Calculated properties

DFT (r2SCAN) gives a Zr atom (bonded to 6 O at 2.13 to 2.42 Å; 2.5 Å into the orthorhombic Hf0.5Zr0.5O2 from the electrode's outer plane that the polarization points towards) in a stack of o-phase Hf₀.₅Zr₀.₅O₂ MIM stack with TiN(111) as both electrodes (remark: one small model of the interface; the stack's own moments are left out) a Bader charge on Zr in the ground state of 1.82 e and a core-hole-induced increase in on-site electron occupation for bands within about 1 eV of EF of 0.96.
transition-state theory on r²SCAN+rVV10 gives the reaction Ru(tmm)(CO)3 → Ru(tmm)(CO)2* + CO (Ru(tmm)(CO)3 = tricarbonyl(trimethylenemethane)ruthenium) at a full inhibitor layer of trichloro(propyl)silane (bound by Si(nPr)Cl3 + H* → SiC3H7Cl2* + HCl; 2.6 per nm²), less one molecule per cell, on amorphous Si₃N₄ with surface densities of 4.3 NH₂ and 4.3 NH per nm² (lateral cell area 1.16 nm², under 10 Pa of gas) (remark: not checked against measurements; an unconfirmed saddle; its edge-sharing tetrahedra may be unusually reactive; one patch of a glass that a learned potential made; the slab has a lower form; with estimated vibrations) a log10 of the site-normalised net rate (s⁻¹) at 150 °C, parallel reactions not considered of -19.5, a log10 of the site-normalised net rate (s⁻¹) at 250 °C, parallel reactions not considered of -15.8 and a log10 of the site-normalised net rate (s⁻¹) at 350 °C, parallel reactions not considered of -13.3.
hybrid DFT (HSE06) predicts that La-doped wurtzite GaN with La on 33.3% of cation sites (unstressed, disorder represented by a single Ga₃₂La₁₆N₄₈ quasirandom cell) (remark: not checked against measurements) has a k_t² of 2.6 %.
r²SCAN with semicore states predicts that an O atom (bonded to 1 In, 1 Ga and 1 Zn at 1.81 to 2.16 Å) in low-density a-InGaZnO₄ model with ρ = 4.75 g·cm⁻³ (pristine structure from quench run 5) (remark: such values missed their lab check; a learned potential made the glass; the sign means little, as η is near 1) has a ¹⁷O NMR quadrupolar coupling parameter C_Q of -3.67 MHz.
B2GP-PLYP-D3(BJ)//ωB97X-D3(BJ) predicts that the gas-phase ion-pair dissociation e⁻ + CHFClBr → CHFCl⁺ + Br⁻ + e⁻ (remark: not checked against measurements) has a thermochemical threshold at 0 K of 7.83 eV.
RPBE//rev-vdW-DF2 gives the reaction Co(acac)3(g) + SiH3CH3(g) → CoSi(s) + 13/5 CH2CCHCCH(g) + 3 CO2(g) + 83/10 H2(g) (acac: acetylacetonate) (remark: this method missed its lab check, putting depositions too far uphill) a reaction energy (electronic) of 10.57 eV, a reaction Gibbs energy at 200 °C with all gaseous species at partial pressures of 1 bar of 0.56 eV, a reaction Gibbs energy at 300 °C with all gaseous species at partial pressures of 1 bar of -1.14 eV and a reaction Gibbs energy at 400 °C with all gaseous species at partial pressures of 1 bar of -2.85 eV.
PBEsol on r²SCAN+rVV10 geometries gives rutile TiO₂ codoped with 1 Al_Ti and 1 F_O per 8 f.u. (lowest-energy arrangement considered, (101) film with in-plane lattice parameters fixed to those of SnO₂, SG P1, axes as in ideal rutile) (remark: not checked against measurements; for one orientation of the dopants) an average a-axis dynamical effective charge of oxygen of -2.55 e, an average O Born charge Z* parallel to b of -2.54 e, a mean oxygen Born dynamical charge along c of -3.27 e, an average a-axis dynamical effective charge of fluorine of -1.39 e, an average F Born charge Z* parallel to b of -1.49 e and a mean fluorine Born dynamical charge along c of -1.81 e.
ωB97M-V//ωB97X-D3(BJ) gives the gas-phase dissociation Al(SiMe3)Cl⁻ → AlCl + SiMe3⁻ (remark: not checked against measurements) a D(0 K) of 1.63 eV.
RPBE//r²SCAN+rVV10 predicts that the reaction C3H8ClSi* + H2O → SiMe3Cl + OH* at a full inhibitor layer of chlorotrimethylsilane (bound by SiMe3Cl → SiC3H8Cl* + ½ H2; 1.9 per nm²) on bare Ru(0001) slab (1.57 nm² surface unit cell) (remark: r2SCAN+rVV10 missed its lab check on layers' densities and losses; a barrierless path may exist; some of the layer's molecules broke further as it was packed; the reference surface relaxed to a lower form; the surface rearranged as it relaxed) has a transition-state energy referenced to the reactants at infinite separation of 1.06 eV.
HSE06//r²SCAN+rVV10 predicts that the removal of one surface atom as GeF(g) on initially bare Si0.5Ge0.5(100), with buckled dimers (p(2×2)), after adsorbing 16.3 F per nm² (surface unit cell of 1.23 nm²) (remark: not checked against measurements; a rebuilt layer, which a real surface needn't reach; an upper bound; one random arrangement of the alloy) has an energy cost of removal at the easiest site found, with any ligands abstracted from the surface of 3.05 eV.
ωB97X-D3(BJ) gives gaseous SbBr2(NH2)⁻ (doublet, anion of: amidodibromoantimony) a Sb Hirshfeld charge of 0.15 e, a Hirshfeld charge on each Br atom of -0.47 e, a sum of Hirshfeld atomic charges in the amido ligand of -0.20 e, a Hirshfeld atomic spin population of antimony of 0.80, a Hirshfeld spin population on each Br atom of 0.04 and a Hirshfeld spin population of the amido group of 0.11.
ωB97X-D3(BJ) predicts that gaseous Si(iPr)F2⁻ (singlet, anion of: difluoro(isopropyl)silicon) has a Si Hirshfeld charge of -0.07 e, a total Hirshfeld charge of the CH(CH₃)₂ moiety of -0.34 e and a Hirshfeld charge on each F atom of -0.30 e.
CCSD(T)//ωB97X-D3(BJ) predicts that the gas-phase dissociative ionization e⁻ + Mo(CO)2(CNMe) → Mo(CO)2 + CNMe⁺ + 2 e⁻ (CNMe: methyl isocyanide) (remark: not checked against measurements; some of this molecule's thresholds have a large triples correction; a ground state's spin is unsure) has a thermochemical threshold at 0 K of 13.81 eV.
ωB97X-D3(BJ) gives gaseous AlH3(C2H4)⁻ (doublet, anion of: (ethylene)trihydridoaluminium) a maximum bond angle θ(H-Al-H) of 111 deg.
HSE06 on r²SCAN geometries predicts that an O atom (bonded to 1 In, 1 Ga and 1 Zn at 1.79 to 2.05 Å) in amorphous In-Ga-Zn oxide (In:Ga:Zn = 3:2:1) (defect-free, quenched sample 2) (remark: such values missed their lab check; a learned potential made the glass) has a ¹⁷O NMR quadrupolar coupling parameter C_Q of 5.53 MHz.
scalar-relativistic PBE0 gives the isolated neutral Li–Br diatomic system (lowest state found, referenced to the free atoms) (remark: not checked against measurements) an interatomic potential at 0.35 Å of 637.7 eV, an interatomic potential at 0.4 Å of 470.3 eV, an interatomic potential at 0.45 Å of 350.7 eV, an interatomic potential at 0.5 Å of 262.6 eV, an interatomic potential at 0.6 Å of 150.9 eV and an interatomic potential at 0.7 Å of 91.31 eV.
hybrid DFT (HSE06) gives oxygen interstitial defect in amorphous In-Ga-Zn oxide of metal composition In:Ga:Zn = 2:1:3 (at a site where it rests at charge 0 as a peroxide ion, with O bonded to Zn at 1.90 Å, Zn at 2.05 Å, and O bonded to Zn at 2.08 Å, Zn at 2.12 Å, In at 2.14 Å) (remark: a learned potential made the glass; not checked against measurements, and a related check on crystals missed; a single hole may be bound too weakly; one site in one model) an effective correlation energy U_eff of -0.34 eV.
ωB97M-V//ωB97X-D3(BJ) gives the gas-phase dissociation ZrMe2⁺ → ZrMe⁺ + CH3 (remark: not checked against measurements) a D(0 K) of 3.01 eV.
ωB97X-D3(BJ) predicts that gaseous CoMe(CO)2 (name: dicarbonyl(methyl)cobalt) has a Co Hirshfeld charge of 0.20 e, a Hirshfeld charge on the CH₃ ligand of -0.27 e, a lowest sum of C and O Hirshfeld charges within one carbonyl ligand of 0.02 e, a maximum Hirshfeld partial charge among the CO ligands of 0.04 e, a Hirshfeld atomic spin population of cobalt of 1.99 and a Hirshfeld spin population of the methyl group of 0.05.
optB88-vdW//rev-vdW-DF2 gives surface-bound F atom on Si-terminated CoSi₂(111) (remark: the same calculation in rev-vdW-DF2 missed its lab check on binding energies) a harmonic ΔG_ads at 200 °C, 10 Pa of -3.95 eV, a harmonic ΔG_ads at 300 °C, 10 Pa of -3.74 eV and a harmonic ΔG_ads at 400 °C, 10 Pa of -3.54 eV.
DFT (PBEsol) predicts that the titanium–vacancy pair moving on the tantalum sublattice in θ-TaN (#187) (path: the lowest for long-range travel within one plane) (remark: a rival form or path lies close; not checked against measurements) has a migration barrier at a hydrostatic volumetric strain of -1.5% of 3.646 eV, a migration barrier at a hydrostatic volumetric strain of +1.5% of 3.460 eV, a hopping barrier for (001) biaxial strain of -2% of 3.827 eV, a hopping barrier for (001) biaxial strain of +2% of 3.194 eV, a migration energy at -1% strain under uniaxial stress along [100], most favorable orientation of 3.495 eV and a migration energy at +1% strain under uniaxial stress along [100], most favorable orientation of 3.446 eV.
HSE06 on r²SCAN+rVV10 geometries gives Ruddlesden-Popper Ca2ZrO4 ((001) film at +2% biaxial strain, space group Pbca) (remark: not checked against measurements) a calculated Eg of 5.41 eV.
r²SCAN with HSE06 band edges predicts that an Asᵢ center in zinc-blende AlP (remark: a lower state may be missing) has a lowest thermodynamically stable charge state of -1 e.
LAK on r²SCAN geometries predicts that an In atom (neighbours O at 2.10, 2.21, 2.22, 2.22 and 2.33 Å; H at 1.88 Å; nearest metal Ga at 3.04 Å; 1.88 Å from the defect) at an O vacancy holding two H (charge 0; as two H on metals; the missing O was bonded to 3 In and 1 Ga; nearest metals Ga at 1.9 Å, In at 2.2 Å, In at 2.3 Å, In at 2.5 Å and In at 3.4 Å) in amorphous InGaO_x (In/Ga = 2/1) (remark: such values missed their lab check, which had only other elements; a learned potential made the glass) has a quadrupole coupling constant C_Q of ¹¹⁵In of -111 MHz and a quadrupolar asymmetry parameter ηQ of 0.61.